When a metal with a share of the trapped electrons at interstitial H (charge -1; with two electrons trapped on metals) in amorphous InGaO_x (In/Ga = 1/2) is calculated with r2SCAN ΔSCF (remark: not checked against measurements; a learned potential made the glass; without the cell's charged background, about 0.2 eV higher per unit of positive charge; some sites aren't minima in HSE06; most sites include a lasting rearrangement of the glass; most sites are probably less stable than at charge +1), the average Ga 2p binding energy shift for 19 sites occupied by Ga, with respect to the Ga average in the defect-free film is -0.46 eV, the Ga 2p BE shift vs. the defect-free film's Ga mean (lowest of 19 Ga sites) is -0.83 eV and the highest gallium 2p binding-energy shift among the 19 sites occupied by gallium, with that element's mean in the defect-free film taken as zero is -0.01 eV.
We ran LAK ΔSCF on r2SCAN geometries on a Ga atom (neighbours O at 1.84, 1.87 and 1.87 Å; H at 1.62 Å; nearest metal Ga at 2.78 Å; 1.62 Å from the defect) at an O vacancy holding one H (charge +1; as H on metal; the missing O was bonded to 1 In and 2 Ga; nearest metals Ga at 1.9 Å, Ga at 2.1 Å, In at 2.2 Å, Ga at 3.6 Å and Ga at 3.6 Å) in amorphous InGaO_x (In/Ga = 1/5) (remark: not checked against measurements; a learned potential made the glass; without the cell's charged background, about 0.2 eV higher per unit of positive charge) and found that its Ga 2p core-level shift (CLS) from the mean Ga binding energy in the pristine film is 0.06 eV.
We ran HSE06 ΔSCF on r2SCAN geometries on a Ga atom (neighbours O at 1.83, 1.84 and 1.87 Å; H at 1.59 Å; nearest metal Ga at 2.90 Å; 1.59 Å from the defect) at an O vacancy holding one H (charge +1; as H on metal; the missing O was bonded to 2 Ga and 1 Zn; nearest metals Ga at 1.7 Å, Zn at 2.0 Å, Ga at 2.5 Å, Zn at 2.9 Å and Ga at 3.1 Å) in amorphous Ga-Zn oxide (Ga:Zn = 2:1) (remark: not checked against measurements; a learned potential made the glass; includes a lasting rearrangement of the glass; without the cell's charged background, about 0.2 eV higher per unit of positive charge) and found that its Ga 2p core-level shift (CLS) from the mean Ga binding energy in the pristine film is -0.18 eV.